MACE-MPA-0 (machine-learned potential) run on monoclinic YScN2 (space group P2/m, no. 10), neutral Y-on-Sc antisite defect (site 2 of 2), 24-atom cell, chemical potentials of the pure elements finished: energy of formation = 0.62 eV
r²SCAN+D3(BJ)-ATM run on tetragonal HgZn5Te6 (space group P-4m2, no. 115), neutral Zn self-interstitial, 24-atom cell, chemical potentials of the pure elements finished: energy of formation = 1.46 eV
BLYP+D3 run on orthorhombic Ba3SnO (space group Imma, no. 74), neutral missing Ba atom (13-fold site), 30-atom cell, chemical potentials of the pure elements (remark: doubtful: it includes the strain energy of another functional's geometry) finished: energy of formation = 1.81 eV
MS0 run on rock-salt SrS (space group Fm-3m, no. 225), neutral missing Sr atom, 32-atom cell, S-rich growth conditions (remark: doubtful: it includes the strain energy of another functional's geometry) finished: energy of formation = 3.27 eV
r²SCAN+D4 run on Ba4BiI5 (space group Immm), neutral Ba vacancy (6-fold site), 30-atom cell, from the pure elements finished: energy of formation = 4.23 eV
r²SCAN run on cubic CuCoCr4S8 (space group F-43m, no. 216), neutral Cu self-interstitial, 28-atom cell, chemical potentials of the pure elements finished: energy of formation = 0.59 eV
HSE06 run on PtPdTe3Se, neutral missing Se atom in a sheet, 24-atom cell, chemical potentials of the pure elements (remark: doubtful: it includes the strain energy of another functional's geometry) finished: energy of formation = 0.42 eV
HSE06 run on Ti12AgZn3 (space group P4/mmm), neutral Ti vacancy (site 4 of 5), 32-atom cell, from the pure elements (remark: doubtful: it includes the strain energy of another functional's geometry) finished: energy of formation = 2.10 eV
SOGGA run on tetragonal CaRu2P2 (space group I4/mmm, no. 139), neutral missing Ru atom, 25-atom cell, chemical potentials of the pure elements (remark: doubtful: it includes the strain energy of another functional's geometry) finished: energy of formation = 2.15 eV
LDA run on cubic perovskite CsCdCl3, neutral missing Cl atom, 35-atom cell, chemical potentials of the pure elements (remark: doubtful: it includes the strain energy of another functional's geometry) finished: energy of formation = 2.49 eV
SG4 run on rhombohedral Zr4NbC5 (space group R-3m, no. 166), neutral missing C atom (site 2 of 3), 30-atom cell, chemical potentials of the pure elements (remark: doubtful: it includes the strain energy of another functional's geometry) finished: energy of formation = 0.80 eV
PBEsol run on tetragonal Be4B (space group P4/nmm, no. 129), neutral missing Be atom (11-fold site), 40-atom cell, B-rich growth conditions (remark: doubtful) finished: energy of formation = 1.05 eV
r²SCAN run on rhombohedral Y8Si3Te3Se (space group R-3m, no. 166), neutral Se-on-Si antisite defect, 30-atom cell, chemical potentials of the pure elements finished: energy of formation = -2.25 eV
LDA run on tetragonal VCuGa2 (space group P4/mmm, no. 123), neutral Ga-on-vanadium antisite defect, 32-atom cell, chemical potentials of the pure elements (remark: doubtful: it includes the strain energy of another functional's geometry) finished: energy of formation = 2.14 eV
r²SCAN run on monoclinic MgSn4Te5 (space group C2/m, no. 12), neutral missing Sn atom (site 1 of 2), 30-atom cell, chemical potentials of the pure elements finished: energy of formation = 0.51 eV
PBEsol+D3(BJ) run on In8P3Sb5 (space group R3m), neutral P vacancy (site 2 of 3), 48-atom cell, from the pure elements (remark: doubtful: it includes the strain energy of another functional's geometry) finished: energy of formation = 1.94 eV
vdW-DF-C09 run on HfPt4S4Se6 (space group C2/m), neutral Se vacancy (site 1 of 3), 30-atom cell, from the pure elements (remark: doubtful: it includes the strain energy of another functional's geometry) finished: energy of formation = 2.34 eV
PBEsol run on rhombohedral Ca2SnBiO6 (space group R3, no. 146), neutral Bi-on-Ca antisite defect (site 1 of 2), 30-atom cell, chemical potentials of the pure elements finished: energy of formation = 3.46 eV
HSE06 run on monoclinic BeZn5S3Se3 (space group Cm, no. 8), neutral Be self-interstitial, 36-atom cell, chemical potentials of the pure elements finished: energy of formation = 3.20 eV
MS-B86bl run on tetragonal BeZnTe2 (space group P-4m2, no. 115), neutral H interstitial, 32-atom cell, chemical potentials of the pure elements (remark: doubtful: it includes the strain energy of another functional's geometry) finished: energy of formation = 1.90 eV
r²SCAN+D4 run on monoclinic In5GaP4Sb2 (space group Cm, no. 8), neutral Sb self-interstitial, 36-atom cell, chemical potentials of the pure elements (remark: doubtful: it includes the strain energy of another functional's geometry) finished: energy of formation = 2.33 eV
SevenNet-0 (machine-learned potential) run on triclinic ordered Ge1.5Si5.5C (space group P1, no. 1), neutral missing Si atom (site 6 of 11), 32-atom cell, chemical potentials of the pure elements finished: energy of formation = 0.73 eV
SevenNet-l3i5 (machine-learned potential) run on orthorhombic La2HfO5 (space group Cmcm, no. 63), neutral missing Hf atom, 48-atom cell, chemical potentials of the pure elements finished: energy of formation = 16.20 eV
r²SCAN+SOC run on hexagonal ordered Cu3In0.5Ga0.5 (space group P-6m2, no. 187), neutral In-on-Cu antisite defect (site 1 of 2), 24-atom cell, chemical potentials of the pure elements (remark: doubtful: it includes the strain energy of another functional's geometry) finished: energy of formation = 0.89 eV